Calculated properties

* Li<sub>2</sub>CoRhO<sub>4</sub> (space group #12), -1% equibiaxial strain in (100): SCAN (remark: doubtful: it includes the strain energy of another functional's geometry) energy relative to the unstrained cell -3.197 meV/atom